Simulation summary

Task: estimate the HISS result for a single oxygen vacancy with 2 extra H near the amorphous SiO2/amorphous InGaZnO4 heterointerface (model 2) (d_int = 2.3 Å (in a-InGaZnO4, from interface #1)) (remark: one site in one model; a metastable level in HSE06; the glass itself may hold the carrier; the same calculation in HSE06 missed its lab check).
Answer: thermodynamic transition level ε(+1/0) relative to the valence band maximum of amorphous InGaZnO4 2.67 eV

Task: estimate the r²SCAN result for missing O atom with N added, near the boundary of amorphous Al2O3 on amorphous InGaZnO4 (d_int = 1.2 Å (in a-Al2O3, from interface #1)) (remark: one site in one model; one charge is only metastable; the glass itself may hold the carrier; includes a wider rearrangement of the stack; an unsure charge correction; the same calculation in HSE06 missed its lab check).
Answer: thermodynamic transition level ε(+4/+3) relative to the valence band maximum of amorphous InGaZnO4 0.26 eV and thermodynamic transition level ε(+4/+2) relative to the valence band maximum of amorphous InGaZnO4 0.30 eV